Simulation summary

InBa5Si2 (I4/mcm, #140), neutral In monovacancy, 32 atoms per supercell by HSEsol → D(E) averaged from about 0.4 eV below to about 0.4 eV above E_F 0.565 states/eV per atom
Al3ZnMg3Ge2(10-10) surface (P-62m, #189), 17.5 Å thick film by r²SCAN-L → D(E) averaged from about 0.2 eV below to about 0.2 eV above E_F 0.290 states/eV per atom
Ta2Sn3Se10 (P-1), Bi substituting for Sn (site 1 of 2), 1 in 6 by BEEF-vdW → D(E) averaged from about 0.4 eV below to about 0.4 eV above E_F 0.279 states/eV per atom
Al2Fe3(100) surface (Fdd2, #43), 8.6 Å thick film by HSE (remark: doubtful: the cells may differ in a second way, such as a distortion that only some of them made, so their differences needn't come from the stated change) → D(E) averaged from about 0.2 eV below to about 0.2 eV above E_F 0.298 states/eV per atom, spin polarization around the Fermi energy -5.56 %, largest on-site spin moment 3.093 Bohr magnetons
ordered Rb0.5K0.5CdAs(11-20) surface (P-3m1, #164), 11.3 Å thick film by mBEEF → ionisation energy 4.17 eV
ordered Zr0.5Ti0.5Te2 (P2/m, #10) by MS-PBEl → D(E) averaged from about 0.4 eV below to about 0.4 eV above E_F 0.392 states/eV per atom
ordered HfS0.75Se0.75Te0.5 (P3m1, #156), neutral Hf monovacancy (site 3 of 4), 36 atoms per supercell by HSE12 → D(E) averaged from about 0.4 eV below to about 0.4 eV above E_F 0.064 states/eV per atom
ZnRhHf2(110) surface (P4/mmm, #123), 11.6 Å thick film by GGA-PBEsol → electron work function 4.22 eV
Al2Co3Mn (P4/mmm, #123), Hg-for-Al substitution, 1 in every 8 substituted by r²SCAN (remark: doubtful) → energy of substitution 3.18 eV
L12 Ru3Nb (Pm-3m, #221), Cr-for-Nb substitution, 1 in every 8 substituted by HISS → D(E) averaged from about 0.4 eV below to about 0.4 eV above E_F 0.764 states/eV per atom
B4NP2As (Cm), (010) surface, 7.6 Å film by TM → theoretical lowest direct bandgap 1.107 eV
ordered Mg0.4Zn0.6Te(100) surface (I-4m2, #119), 6.6 Å thick film by r²SCAN → specific surface energy 0.36 J m-2
CuTi2H2 (I4/mmm, #139) by GGA-PBEsol → D(E) averaged from about 0.2 eV below to about 0.2 eV above E_F 0.665 states/eV per atom, Hill shear modulus 26.90 GPa, Hill-averaged Young's modulus 76.13 GPa, stiffness matrix element C11 163.1 GPa, stiffness matrix element C12 150.9 GPa, stiffness matrix element C13 136.1 GPa
AgCrTi2 (P4/mmm, #123) by r²SCAN+rVV10 → theoretical band gap 0.00 eV
Pd8Ta (I4/mmm, #139) by PET-MAD-S 1.6 (machine-learned potential) → formation energy per atom -0.34 eV per atom
BiSbSe2Te (R3m, #160), free-standing 2D crystal, 2-layer by PBEsol+D3 (remark: doubtful) → ionisation energy 5.23 eV
Zr2PtSi2Ge (Pmn21) by GGA-PBEsol → minimum optical phonon frequency ω_min at the Γ point (imaginary modes negative) 87.89 1/cm
AuRbSe(100) surface (Cmcm, #63), 10.1 Å thick film by LDA → conduction band minimum below the vacuum level 2.69 eV
MnFe5Pt2Ni8 (P1) by r²SCAN → D(E) averaged from about 0.4 eV below to about 0.4 eV above E_F 0.639 states/eV per atom, spin polarization around the Fermi energy -52.38 %, largest on-site spin moment 3.660 Bohr magnetons, mixing enthalpy with respect to C2/m Fe3PtNi4 and C2/m Mn3PtNi4 7.282 meV per atom
IrCrTi2 (Fm-3m, #225), vanadium-for-Cr substitution, 25% V doping by HLE17 (remark: doubtful) → D(E) averaged from about 0.4 eV below to about 0.4 eV above E_F 0.846 states/eV per atom, spin polarization around the Fermi energy -49.03 %, net μ_spin per cell 5.598 Bohr magnetons, largest on-site spin moment 3.465 Bohr magnetons
BaAg2GeS4 (I222), (100) surface, 10.0 Å film by HSE (remark: doubtful: a label or description may not fit the structure that was computed) → specific surface energy 0.29 J m-2
AuSb (Fm-3m, #225), neutral Sb monovacancy, in the antimony-rich limit, using a cell of 32 atoms by PET-MAD-S 1.6 (machine-learned potential) → defect formation energy 0.72 eV
CdNaK2F6(100) surface (I4/m, #87), 12.0 Å thick film by HISS → electron work function 9.40 eV
ordered TiPtS0.5Se3.5 (P3m1, #156), neutral Pt monovacancy (site 2 of 2), 36 atoms per supercell by r²SCAN+SOC (remark: doubtful: the average over energy may be far from the value at the Fermi level itself, and can even change the other way) → D(E) averaged from about 0.4 eV below to about 0.4 eV above E_F 0.352 states/eV per atom
magnesium telluride (R-3m, #166), free-standing 2D crystal, 2-layer by HSEsol → conduction band minimum below the vacuum level 3.04 eV
PbLi2GeSe4(100) surface (I-42m, #121), 3.4 Å thick film by HSE → specific surface energy 0.32 J m-2
monocalcium aluminate (P21/m, #11), Hf-for-Al substitution (site 2 of 2), 1 in every 8 substituted by DD-PBE0 → theoretical largest E_g near the Fermi energy 5.633 eV, theoretical electronic gap between occupied and empty levels 2.033 eV, net μ_spin per cell 1 Bohr magnetons, largest on-site spin moment 0.112 Bohr magnetons
Sc5Ge3 (P63/mcm, #193), Zr-for-Sc substitution (8-fold site), 1 in every 20 substituted by MACE-MPA-0 (machine-learned potential) → energy of substitution 0.16 eV
Zr3NbC2N2 (P-6m2), (11-20) surface, 6.3 Å film by r²SCAN+D3(BJ) → electron work function 3.54 eV
In5N4P (R3m) by r²SCAN+D4+SOC → volume 17.2 Å3/atom
A15 IrCr3, Ga-for-Ir substitution, 1 in every 8 substituted by r²SCAN-L → D(E) averaged from about 0.4 eV below to about 0.4 eV above E_F 1.304 states/eV per atom
Nb3Si2 (P4/mbm, #127), Sc-for-Nb substitution (6-fold site), 1 in every 18 substituted by r²SCAN → energy of substitution -0.40 eV